| compound | symmetry | system | functional | remark | effective mass of electrons [m_0] | experiment |
|---|---|---|---|---|---|---|
| Ga2 Mg1 O4 | Pnma | carriers: electrons | HSE06 with spin-orbit coupling where it matters | - | 0.30 | - |
| As1 Be1 Ga1 Te1 | R3m | - | HSE06 with spin-orbit coupling where it matters, over all directions | - | 0.12 | - |
| Ge1 Ru1 S1 | Pmn2_1 | - | HSE06 with spin-orbit coupling where it matters, over all directions | - | 0.70 | - |
| Be3 Ca3 O12 Te2 | Ia-3d | - | r²SCAN, without spin-orbit coupling, over all directions | - | 0.77 | - |
| ordered Ga0.5Al0.5SiAs | Pmn2_1 | - | HSE06 with spin-orbit coupling where it matters, over all directions | - | 0.34 | - |
| Pb1 S5 Sn2 | Pnma | - | r²SCAN+rVV10, without spin-orbit coupling | - | 0.58 | - |
| F6 Hg1 Si1 | R-3 | - | HSE06 with spin-orbit coupling where it matters | - | 0.70 | - |
| ZnMoN2 | P63mc | - | HSE06 with spin-orbit coupling where it matters, over all directions | - | 0.58 | - |
| Bi1 S3 Sb1 | C2/m | - | r²SCAN, without spin-orbit coupling | - | 0.38 | - |
| ZrTeSe2 | P21/c | - | HSE06 with spin-orbit coupling where it matters, over all directions | - | 0.28 | - |
| Br1 Ge1 Si1 | P-3m1 | - | r²SCAN, over all directions | - | 0.17 | - |
| Ca1 Pb1 S2 | I4_1/amd | - | r²SCAN, without spin-orbit coupling | - | 0.28 | - |
| fülöppite (Pb3Sb8S15) | - | - | r²SCAN+rVV10 | - | 0.76 | - |
| As1 Ga1 Mg1 S1 | R3m | - | HSE06 with spin-orbit coupling where it matters, over all directions | - | 0.11 | - |
| Bi1 K1 Se2 | R-3m | - | HSE06 with spin-orbit coupling where it matters | - | 0.24 | - |
| Cs2 Pd3 Pt1 Se6 | R-3m | - | r²SCAN+rVV10, without spin-orbit coupling, over all directions | - | 0.63 | - |
| Ge1 Hg1 Na2 S4 | Pmn2_1 | - | r²SCAN, without spin-orbit coupling, over all directions | - | 0.28 | - |
| O2 Sm2 Te1 | I4/mmm | - | HSE06 with spin-orbit coupling where it matters, over all directions | without spin-orbit coupling | 2.46 | - |
| As2 Cl2 Zn1 | R-3m | - | HSE06 with spin-orbit coupling where it matters, over all directions | - | 0.35 | - |
| Cd1 Li2 N1 O3 P1 | Pmn2_1 | - | r²SCAN, without spin-orbit coupling, over all directions | - | 0.44 | - |
| As1 Ge1 P1 Zn1 | Cc | carriers: both | HSE06 with spin-orbit coupling where it matters | - | 0.23 | - |
| Hg1 Se1 | Pnma | carriers: electrons | HSE06 with spin-orbit coupling where it matters, over all directions | - | 0.29 | Hg1 Se1 (zinc blende, F-43m): electron mass 0.03 m_e |
| Ra3Sn2O5S2 | I4/mmm | - | r²SCAN+rVV10, without spin-orbit coupling, over all directions | - | 0.23 | - |
| Bi2TiO5 | Cmc21 | - | HSE06 with spin-orbit coupling where it matters, over all directions | - | 0.67 | - |
| Mn1 Ni1 O6 Tl2 | R3 | - | r²SCAN+U, without spin-orbit coupling, over all directions | - | 0.34 | - |
| beta-As2Te3 | R-3m | - | HSE06 with spin-orbit coupling where it matters, over all directions | - | 0.10 | As2Te3 (C2/m): electron mass 0.36 m_e (300 K) |
| Ce1 In1 N1 Se2 | R-3m | carriers: electrons | HSE06 with spin-orbit coupling where it matters, over all directions | - | 24.48 | - |
| β-In2Se3 | - | - | HSE06 with spin-orbit coupling where it matters, over all directions | - | 0.23 | In2Se3 (phase not stated): electron mass 0.24 m_e |
| alpha-Zn3P2 | P42/nmc | carriers: both | HSE06 with spin-orbit coupling where it matters | - | 0.23 | - |
| Be1 Ga2 S4 | I-4 | - | r²SCAN+rVV10, without spin-orbit coupling, over all directions | - | 0.70 | - |
| ordered Cd0.5Zn0.5Se | I-42d | carriers: both | HSE06 with spin-orbit coupling where it matters | - | 0.13 | - |
| ZnGa2GeN4 | I-42m | - | HSE06 with spin-orbit coupling where it matters, over all directions | - | 0.21 | - |